Computed values

InAl7N8 (Cm), Mn on In's site, an ordered alloy by DFT (r2SCAN) -> m$_{loc}$(Mn), q = 0, PAW-sphere projection 3.58 Bohr magnetons, m$_{loc}$(Mn), q = -1, PAW-sphere projection 4.25 Bohr magnetons